With rev-vdW-DF2, we obtain for an atomic H adsorbate on the Al termination of Al3Ti(110) after preadsorption of F to an areal density of 15.0 atoms/nm² (1.4 nm² cell) (remark: the surface itself rearranges; the layer has a lower arrangement that the search missed; may include a further rebuilding of the surface) a net Bader charge on the adsorbate of -0.71 e, a work function change on adsorption of -0.03 eV and a highest harmonic wavenumber of the adsorbate of 1557 cm-1.
Calculations on the ligand transfer F* + Al(C2H5)3 → C2H5* + AlF(C2H5)2, which hands C2H5 to a top Al atom (originally bonded to 6 F) on α-AlF3(01-12) at its sixfold site (1.92 nm² cell) with transition-state theory on rev-vdW-DF2//r2SCAN+rVV10 (remark: r2SCAN+rVV10 missed its lab check on barriers; a higher saddle may lie on the way; a lower path may exist; the products lie above the transition state) yield a log10 of the rate constant of crossing the barrier in s⁻¹ (from the adsorbed state, 150 °C) of -1.0, a log10 of the rate constant of crossing the barrier in s⁻¹ (from the adsorbed state, 250 °C) of 1.6 and a log10 of the rate constant of crossing the barrier in s⁻¹ (from the adsorbed state, 350 °C) of 3.4.
Calculations on the gas-phase conversion of TaI5 to Ta(SiCl3)I4 via silylation by Si2Cl6 with release of SiCl3I with transition-state theory with Eckart tunneling on ωB97M-V//ωB97X-D3(BJ) (remark: not checked against measurements) yield a log10 of the reaction probability per collision (100 °C, high-pressure limit) of -32.0, a log10 of the reaction probability per collision (200 °C, high-pressure limit) of -26.7, a log10 of the reaction probability per collision (300 °C, high-pressure limit) of -23.2 and a log10 of the reaction probability per collision (400 °C, high-pressure limit) of -20.7.
Calculations on zinc blende ZnO:Se with Se on 8.33% of anion sites (stress-free, Zn48O44Se4 cell) with r2SCAN+rVV10 yield a volume per cation site of 24.68 Å³.
With PBEsol with a finer k-mesh on r2SCAN+rVV10 geometries, we obtain for ferroelectric orthorhombic (Pca2_1) ZrO2(111) sandwiched between short-circuited V(111) electrodes (6 cation planes thick, bcc V strained to fit the film, abrupt single-domain model, polarization counted from cubic fluorite) (remark: the same calculation in HSE06 missed its lab check; an electrode reconstructed) an electron barrier (interface that the polarization points away from) of 0.71 eV, an electron barrier (interface that the polarization points toward) of 0.84 eV, a hole barrier (interface that the polarization points away from) of 3.09 eV and a hole barrier (interface that the polarization points toward) of 2.96 eV.
Calculations on one N2 molecule in a-GeSe (at one cell's bottleneck, in a ring of 9 Ge and 6 Se atoms, centred 2.09 Å from the nearest atom of the undisturbed glass, closest contact N to Ge 2.50 Å) with transition-state theory on r2SCAN+rVV10 (remark: not checked against measurements; a learned potential made the glass; a lower path may be missing; the top is approximate, as no saddle converged; uncertain by an order of magnitude or more; a real film may be far more permeable) yield a log10 of the permeability in mol/(m s Pa) (that cell's, dilute gas, 25 °C) of -46.2, a log10 of the permeability in mol/(m s Pa) (that cell's, dilute gas, 200 °C) of -34.8 and a log10 of the permeability in mol/(m s Pa) (that cell's, dilute gas, 400 °C) of -28.9.
With G0W0@ωB97X-D3(BJ)//ωB97X-D3(BJ), we obtain for gaseous CoCl(CO)3 (name: tricarbonylchlorocobalt) (remark: not checked against measurements; a ground state's spin is unsure) a binding energy of occupied level 7 (counted from the highest, with levels of like energy grouped) of 11.6 eV, a binding energy of occupied level 8 (counted from the highest, with levels of like energy grouped) of 12.1 eV, a binding energy of occupied level 9 (counted from the highest, with levels of like energy grouped) of 15.6 eV, a binding energy of occupied level 10 (counted from the highest, with levels of like energy grouped) of 15.9 eV, a binding energy of occupied level 11 (counted from the highest, with levels of like energy grouped) of 17.2 eV and a binding energy of occupied level 12 (counted from the highest, with levels of like energy grouped) of 17.4 eV.
Calculations on the F-43m phase of BAs with Ge-for-B substitution at 3.12% of the B positions (doping level 1.1×10²¹ cm⁻³) (periodic array of neutral dopants, at the undoped r2SCAN lattice, no spin-orbit coupling) with LAK on r2SCAN geometries (remark: not checked against measurements) yield a band velocity relative to the undoped band's (corrected for the array's band folding, at the Fermi surface) of 0.97, a spectral weight kept by the unfolded band (at the Fermi surface) of 79 %, a share of the band on Ge (at the Fermi surface) of 8.4 % and a share of the band on the replaced atom before doping (at the Fermi surface) of 1.4 %.
Calculations on a Ga atom (bonded to 4 O; 3.96 Å from the defect) at an O vacancy with two H 3.4 and 5.8 Å away (charge +2; as one H on metal and a hydroxyl; the missing O was bonded to 2 Ga and 1 Zn; the metals nearest to the vacant site are Ga at 1.7 Å, Ga at 2.0 Å, Zn at 2.2 Å, Ga at 3.3 Å and Zn at 3.4 Å) in amorphous Ga-Zn-O with Ga:Zn = 2:1 with DFT (r2SCAN) (remark: such values missed their lab check; a learned potential made the glass; includes a lasting rearrangement of the glass) yield a quadrupole coupling C_Q of ⁷¹Ga of -21.0 MHz and a field-gradient asymmetry η of 0.85.
Calculations on a loss peak (mostly the O-H stretch of OH bonded to Hf and Si) in the infrared difference spectrum (after less before, reacting groups only, field normal to the surface, 20 cm-1 line width) of the step Hf-O-H* + ZnEt2 → Hf-O-ZnEt* + C2H6 (earlier: HfCl4 binds at O-H and loses Cl as HCl, then H2O replaces the grafted group's Cl with OH, releasing HCl (three times)) on α-cristobalite SiO2(101) with 4.9 single silanols per nm² (1.6 nm² cell) with r2SCAN+rVV10 (remark: not checked against measurements; the product may have lower forms) yield an infrared intensity lost (per cell, as that of one line of the same height) of 14 km/mol.
With ωB97M-V/SMD//B3LYP-D4, we obtain for the first TS on the Al–As cleavage pathway for water attack on the AlAs model cluster AlCl2(H2O)-AsH2 in aqueous solution (3 further explicit waters, in pure water, hydrolysis; at this point: H transfer) a Al-As Wiberg bond order (bond to the leaving group) of 0.73, an intrinsic atomic orbital charge on the central Al of 1.03 e and an intrinsic atomic orbital charge on the leaving As of 0.03 e.
Calculations on the band of the Ge-H stretch of GeH bonded to three Ge (one mode per cell) at the reacting site after the step AsH3(g) → AsH2* + H* (at the two atoms of one dimer (bare Ge and bare Ge)) on bare germanium (001) surface with a 2×1 reconstruction (2.6 nm² cell) with DFT (PBEsol) (remark: not checked against measurements; the product may have lower forms) yield an infrared intensity (per cell, field normal to the surface) of 17 km/mol.
Calculations on gaseous MnO3Cl (name: chlorotrioxomanganese) with binary-encounter-Bethe (BEB) theory on G0W0 levels//ωB97X-D3(BJ) (remark: not checked against measurements) yield an electron-impact ionization rate coefficient (Maxwellian electrons, kT = 2 eV) of 9.6e-17 m³/s, an electron-impact ionization rate coefficient (Maxwellian electrons, kT = 3 eV) of 1.1e-15 m³/s, an electron-impact ionization rate coefficient (Maxwellian electrons, kT = 5 eV) of 9.5e-15 m³/s and an electron-impact ionization rate coefficient (Maxwellian electrons, kT = 10 eV) of 5.9e-14 m³/s.
Calculations on a C atom (in C6H18N3Ti; bonded to 3 H and N; C-N 1.47 Å; one of 5 alike) of the adsorbed product of the step Ti(NMe2)4 → Ti(NMe2)3* + NMe2* on AlN(10-10) (clean surface) (coverage 1.08 per nm²) with HSE06 ΔSCF on r2SCAN+rVV10 geometries (remark: its lab check passed, but had no case like this; the product may have lower forms) yield a core-level C 1s binding energy (from the vacuum level of the adsorbate-free surface, calibrated to one measured line) of 290.84 eV.
Calculations on a substitutional Al atom paired with a substitutional Pt atom (AlSi–PtSi) in Si (in its lowest form at each charge) with DFT (r2SCAN) (remark: the spin is unsure) yield a lowest principal value of the elastic dipole (positive if it expands the crystal) (charge -1, Fermi level at the valence band top) of -5.4 eV, a middle principal value of the elastic dipole (positive if it expands the crystal) (charge -1, Fermi level at the valence band top) of -3.0 eV and a highest principal value of the elastic dipole (positive if it expands the crystal) (charge -1, Fermi level at the valence band top) of 12.4 eV.
With transition-state theory on RPBE with PBEsol's prefactor, we obtain for a lone palladium adatom at a close-packed Pd(100) step (remark: the same calculation in r2SCAN+rVV10 missed its lab check on barriers; the slab's magnetism may be an artefact) a rate per path of hopping on the terrace (25 °C) of 19 s⁻¹, a rate per path of hopping on the terrace (100 °C) of 3400 s⁻¹, a rate per path of hopping on the terrace (250 °C) of 1.2e+06 s⁻¹ and a rate per path of hopping on the terrace (400 °C) of 3.2e+07 s⁻¹.
Calculations on hydrogen interstitial (H_i) in amorphous In-Mg oxide with In:Mg = 5:1 (charge +1, as a hydroxyl whose O is bonded to Mg at 2.17 Å, In at 2.24 Å, In at 2.25 Å, with the next O 1.79 Å from H) with DFT (r2SCAN) (remark: a learned potential made the glass; this method's wavenumbers just missed their lab check) yield a harmonic O-H stretch wavenumber of 3142 cm-1, a O-H bond length of 0.995 Å and a Bader charge of H of 0.61 e.
Calculations on missing O atom with S added, near the boundary of amorphous SiO2 on amorphous InGaZnO4 (0.3 Å into the amorphous SiO2 from interface 1) with hybrid DFT (HSE06) (remark: one site in one model; a nearby site is lower; a lower state of another sort isn't counted; includes a wider rearrangement of the stack; its depth differs with its charge; not checked against measurements) yield a binding energy (positive if bound) relative to a free S atom (charge +2 before and after) of 2.03 eV and a binding energy (positive if bound) relative to a free S atom (Fermi level at mid-gap of amorphous InGaZnO4) of 2.03 eV.
With r2SCAN ΔSCF on r2SCAN+rVV10 geometries, we obtain for a C atom (in C4H10AlO; bonded to 3 H and C; one of 2 alike) of the adsorbed product of the step AlMe2(OiPr) → AlMe(OiPr)* + Me* on clean Pt(111) surface (coverage 0.94 per nm²) (remark: its lab check passed, but had no case like this; the program warned about the relaxation's electronic state; the product may have lower forms) a core-level C 1s binding energy (from the Fermi level, calibrated to one measured line) of 283.95 eV.
With DFT (r2SCAN), we obtain for a Zn atom (bonded to 3 O; 3.34 Å from the defect) at an O vacancy (charge +2; the missing O was bonded to 2 In, 1 Ga and 1 Zn; nearest metals Zn at 2.2 Å, In at 2.3 Å, In at 2.3 Å, Ga at 2.9 Å and Ga at 3.2 Å) in non-crystalline In–Ga–Zn oxide with [In]:[Ga]:[Zn] = 1:3:2 (remark: such values missed their lab check; a learned potential made the glass) a quadrupole coupling C_Q of ⁶⁷Zn of 46.0 MHz and a field-gradient asymmetry η of 0.84.
With hybrid DFT (HSE06), we obtain for Hf on the Y site paired with Hf on the Y site (HfY–HfY) in cubic Y2O3 (charge -1, spin 1/2, on the Y site with 6 O at a mean 2.28 Å and the Y site with 6 O at a mean 2.28 Å, about C1 symmetry, nucleus: Hf with 5 O at 2.07 to 2.26 Å, part of the defect, 3.88 Å from the atom with the most spin) (remark: hardly checked against measurements for such a metal; the isotropic part lacks core polarization) an isotropic ¹⁷⁷Hf hyperfine coupling a of -0.81 MHz and an axial ¹⁷⁷Hf hyperfine coupling b (A∥ = a + 2b) of 0.32 MHz.
Calculations on an extra Pd atom in amorphous Si3N4 (mean over cells' lowest sites) with HSE06 on r2SCAN geometries (remark: not checked against measurements; a learned potential made the glass; the guest binds to a flaw of the glass in some cells) yield a transition level above valence band (+2/+1) of 0.91 eV and a transition level above valence band (+1/0) of 1.47 eV.
With harmonic transition-state theory on RPBE//rev-vdW-DF2, we obtain for the reaction Mo(PhMe)2* + O* → Mo(cyclo[C(CH2)CHCHCHCHCH])(PhMe)* + OH* on Mo(110) (remark: an adsorbate's ring lies on the surface, and has nearly left its metal) a log10 of the backward rate constant in s⁻¹ (300 °C, per site at unit coverages) of -6.5.
Calculations on an Al atom (bonded to 3 C, and to O of the surface) of intact adsorbed AlEt3 on (0001)-oriented β-Si3N4 with surface concentrations of 6.0 × 10¹⁴ OH/cm² and 6.0 × 10¹⁴ NH/cm² (coverage 0.67 per nm²) with r2SCAN ΔSCF on r2SCAN+rVV10 geometries (remark: its lab check passed, but had no case like this; the surface is metastable, as it has a lower form; its calibration, in a metal, may not carry over) yield a core-level Al 2p3/2 binding energy (from the vacuum level of the adsorbate-free surface, calibrated to one measured line) of 77.51 eV.
With DFT (r2SCAN), we obtain for O at a Σ = 5 (001) twist boundary in fcc Al (one solute atom per 0.80 nm²) (remark: only its sign was checked against measurements) a Rice-Wang change in the work of separation per solute atom (negative if embrittling) (solute left where the cleavage finds it) of 0.18 eV and a change in the work of separation per area (solute left where the cleavage finds it) of 0.04 J/m².
With hybrid DFT (HSE06), we obtain for N on the O site (NO) in hexagonal La2O3 (P-3m1) (net spin 0 μB at charge +1 and 1 μB at charge 0, in a metastable form at charge 0) (remark: one charge is never the lowest (negative U); such values missed their lab check) a relaxation energy (charge +1, from the geometry of charge 0) of 1.11 eV, a Huang Rhys factor (charge +1, from the geometry of charge 0) of 45, an effective phonon energy (charge +1, along the +1/0 configuration coordinate) of 20 meV, a relaxation energy (charge 0, from the geometry of charge +1) of 1.05 eV, a Huang Rhys factor (charge 0, from the geometry of charge +1) of 43 and an effective phonon energy (charge 0, along the +1/0 configuration coordinate) of 20 meV.
Calculations on the elementary step SiF3N(CH3)2* → N(CH3)2* + SiF3* on Ti5Si3(0001) with mixed Si/Ti termination with optB88-vdW//rev-vdW-DF2 (remark: not checked against measurements; the program warned about an electronic state) yield a reaction energy (each species adsorbed separately) of -0.54 eV.
Calculations on diffusion of subsurface F toward the Si-terminated NiSi2(111) surface (the most weakly bound atom of an adsorbed layer of 9.8 F atoms/nm² (5 per cell), with the others left on the surface, from its most stable site up to 2.58 Å deep to that on the surface) with r2SCAN+rVV10 on rescaled rev-vdW-DF2 geometries (remark: not checked against measurements; the saddle leads to a state with another adatom moved; not the effective barrier, as the route passes a lower minimum that would trap the atom) yield an energy of the saddle point relative to the starting site (without zero-point energy) of -0.02 eV.
With B3LYP-D4/C-PCM, we obtain for the intermediate in the aqueous cleavage of the Si-N bond of Si(NH2)2(OH)-NHSiH3 (a cluster model of silicon nitride) by F⁻ (no further explicit waters, etchant at 1 mol/L, associative path; at this point: adduct) a Si-N distance (bond to the leaving group) of 1.766 Å, a Si-F distance (new bond) of 1.805 Å and an angle between the new bond and the bond to the leaving group of 86 degrees.
Calculations on the second transition state in the aqueous cleavage of the Si-C bond of Si(OH)3-CH3 (a cluster model of a low-k organosilicate) by acid hydrolysis with H3O⁺ (6 further explicit waters, etchant at 1 mol/L, dissociative path; at this point: H transfer) with B3LYP-D4/C-PCM yield a Si-C distance (bond to the leaving group) of 3.053 Å and a magnitude of the imaginary frequency of 533 cm-1.
With DFT (r2SCAN), we obtain for interstitial oxygen near the interface between amorphous HfO2 and the underlying amorphous InGa3Zn2O8 (3.4 Å into the amorphous HfO2 from interface 2, bonded to 2 Hf + 1 O at charge +2, bonded to 3 Hf at charge -2, Fermi level at the VBM of amorphous InGa3Zn2O8, against O2 molecules) (remark: one site in one model; includes a wider rearrangement of the stack; not converged with the cell's size; not checked against measurements) a formation energy (charge +1) of 0.37 eV.
With r2SCAN+rVV10, we obtain for an unsupported (11-20) slab of corundum-type α-Ga2O3 (space group R-3c) containing 4 cation layers (indexed on a 5.0 × 5.0 × 13.4 Å cell, bare) (remark: not checked against measurements) a mean bond length in cation layer 1 (counted from the surface, mean of both faces) of 1.930 Å and a mean bond length in cation layer 2 (counted from the surface, mean of both faces) of 1.966 Å.